First-principles data

chlorine-terminated Si(110) surface, reaction GeH4(g) + Cl* → GeH3* + HCl(g) (exchange with a surface group; the two bonds swap partners) at a surface Si atom, 1.25 nm² cell
functional: RPBE//r2SCAN+rVV10
remark: not checked against measurements; includes the strain of a crowded layer
activation barrier (from the adsorbed state): 4.18 eV
transition-state energy (relative to the separated reactants): 4.26 eV
reverse barrier (from the adsorbed products): 0.38 eV

amorphous SiO2 with 4.1 OH per nm², reaction O-H* + O-SiH2(NHtBu)* → (O)2SiH2* + tBuNH2 (later ligand exchange; following O-H* + SiH2(NHtBu)2 → O-SiH2(NHtBu)* + tBuNH2; the grafted Si is bonded to one O of the surface), 1.45 nm² cell
functional: HSE06-D3(BJ)//r2SCAN+rVV10
remark: r2SCAN+rVV10 missed its lab check on barriers; may be largely strain; one patch of a glass that a learned potential made
activation barrier (from the start of the path): 0.51 eV
reverse barrier (from the adsorbed products): 0.38 eV
overall barrier (largest rise from any state to a later one, desorption included): 0.92 eV